Calculated properties

Formula, System, Functional, Remark, Isotropic component of the ¹⁷⁷Hf hyperfine tensor [MHz], ¹⁷⁷Hf dipolar HFC A_dip (A∥ = A_iso + 2A_dip) [MHz]
ferroelectric orthorhombic hafnia, "Ti-Zr pair (TiHf–ZrHf), charge -1, spin 1/2, about C1 symmetry, nucleus: Hf with 7 O at 2.05 to 2.26 Å, 3.54 Å from the atom with the most spin", HSE, hardly checked against measurements for such a metal; the electron may be partly the host's own; the isotropic part lacks core polarization, 4.73, 0.20